Task: estimate the HSE result for Au2HgSiS3Te [Cm] (+0.75% biaxial strain in the (001) plane).
Answer: calculated E_g 1.03 eV

Task: estimate the GGA-PBEsol result for La2CuN2 [I4/mmm, #139].
Answer: cell volume per atom 16.9 Å³/atom